## Ru(CH3)Cp(CO)2 adsorbed on Ru(0001) precovered with 7.5 CO per nm², 1.59 nm² cell
optB88-vdW//rev-vdW-DF2 results
remark: the same calculation in rev-vdW-DF2 missed its lab check on clean surfaces
adsorption energy (negative values indicate binding): -2.23 eV

## CH3 adsorbate on the RhAl(110) slab with mixed Al–Rh termination and a pre-existing adlayer of 3.0 PF3 units per nm², 1.01 nm² cell
optB88-vdW//rev-vdW-DF2 results
remark: the same calculation in rev-vdW-DF2 missed its lab check on clean surfaces
adsorption energy (negative values indicate binding): -1.89 eV
change in adsorption energy relative to the clean surface (positive = weaker binding): -0.06 eV